crystal & space group & functional & remark & E$_{form}$ [eV atom⁻¹] & experimental value \\
\hline
zinc sulphide & P4$_2$/mnm & r2SCAN+D3(BJ)-ATM & - & -0.98 & ZnS (phase not stated): formation enthalpy = -206 kJ/mol (298 K) \\
ZnCa$_2$Sr & P4/mmm & DFT-r2SCAN & - & -0.09 & - \\
RhIrW$_2$ & Cmmm & SCAN & doubtful: it includes the strain energy of another functional's geometry & -0.25 & - \\
TaNbZn2 & P4/mmm & DFT-HSE06 & doubtful: it includes the strain energy of another functional's geometry & -0.05 & - \\
Mo$_3$WSe$_4$Te$_4$ & P3m1 & DFT (LDA) & - & -0.47 & - \\
GaInSc$_6$N$_8$ & R3m & PET-OMat-S+D3(BJ) (machine-learned potential) & - & -1.59 & - \\
Ta3ZrW2C3 & P3m1 & optB86b-vdW & - & -0.44 & - \\
HfSr$_2$O$_4$ & Pbam & DFT (LDA) & doubtful: it includes the strain energy of another functional's geometry & -3.49 & - \\